r²SCAN+rVV10 run on buckled-dimer Si0.5Ge0.5(100)p(2×2) surface without adsorbates, surface Si atom (bonded to 2 Si and Ge, and to O of the adsorbate; 0.7 Å below the adsorbate-free surface's top heavy atom) beside intact adsorbed EtOH, coverage 0.82 per nm² (remark: one random arrangement of the alloy) finished: bond length Si-Si = 2.36 Å, bond length Si-Ge = 2.49 Å, bond length Si-O (to the adsorbate) = 1.90 Å